{"formula": "tetragonal ordered AlSb0.5As0.5", "sg": "P-4m2, #115", "case": "Re-on-Al substitution, ordered alloy", "xc": "HSE06 hybrid DFT", "distance between Re and its nearest neighbor As in the +1 charge state [Å]": 2.42, "Re off-site displacement, q = +1 [Å]": 0.13, "distance between Re and its nearest neighbor As in the 0 charge state [Å]": 2.42, "Re off-site displacement, q = 0 [Å]": 0.08}
{"formula": "zinc-blende aluminum arsenide", "sg": "F-43m, #216", "case": "Re-on-Al substitution", "xc": "r2SCAN meta-GGA", "distance between Re and its nearest neighbor As in the -1 charge state [Å]": 2.42, "Re off-site displacement, q = -1 [Å]": 0.08}